DFT results

In experiments on OSn (P4/nmm), a = 3.8, c = 4.84 Å (tetragonal) and the density is 6.45 g/cm³ (tP4). We ran rev-vdW-DF2 on alpha-OSn (P4/nmm, #129) and found that its length of lattice vector a is 3.846 Å, its c-axis lattice parameter is 4.845 Å, its density ρ is 6.242 g cm⁻³ and its mean NN distance is 2.246 Å.